r²SCAN gives Co6Pt2C in No. 225 a formation energy of 0.06 eV/atom.

r²SCAN predicts that AuIn2GaO5 in P-6m2 has a formation energy of -1.61 eV/atom.